{"formula": "C2Nb2Ta", "sg": "Immm, No. 71", "case": "in the unit cell of ZrNb2C2", "xc": "LDA", "electronic DOS in a window of about ±0.2 eV centered on the Fermi energy [states/eV per atom]": 0.461}
{"formula": "HfIn4Ta", "sg": "P4/mmm, No. 123", "case": "(001) in-plane biaxial strain of +1%", "xc": "WC+SOC", "electronic DOS in a window of about ±0.2 eV centered on the Fermi energy [states/eV per atom]": 0.492}